DFT results

With transition-state theory on ωB97M-V//r²SCAN+rVV10, we obtain for tetrakis(dimethylamido)hafnium adsorbed on a full inhibitor layer of pivalic acid (bound by tBuCOOH + OH* → C5H9O2* + H2O; 2.8 per nm²) on a-SiO2 (4.1 OH/nm²) (supercell area of 1.45 nm²) (remark: not checked against measurements; one patch of a glass that a learned potential made; the slab has a lower form; with estimated vibrations) a log10 of the rate constant of molecular desorption in s⁻¹ (150 °C) of 10.4 and a log10 of the rate constant of molecular desorption in s⁻¹ (250 °C) of 12.1.